Li2S4SnZn in I-42m, uniaxially strained by -1.5% along [100]
functional: DFT-LDA
V/N: 20.1 A^3/atom

Zn2SSe in P3m1, +1% biaxial strain in the (0001) plane
functional: GGA-PBEsol
energy relative to the unstrained structure: 1.588 meV atom⁻¹
mean in-plane stress (negative in compression): 1.368 GPa

Bi2Te3, atomically thin sheet, isotropic in-plane strain of +0.75%
functional: GGA-PBE
electron affinity χ: 4.59 eV

Al2As3Ga in P3m1
functional: GGA-PBE
calculated direct band gap: 0.934 eV